Calculated properties

r²SCAN+rVV10 run on rhombohedral KSc4Zr4Nb2C9F2 (R-3m, No. 166) finished: formation energy per atom = -1.23 eV per atom